formula & symmetry & case & theory & substitution energy [eV] \\
\hline
InGa7P8 & Amm2 & N substituting for P (site 3 of 4), 1 in 16 & r2SCAN+D4 & 1.19 \\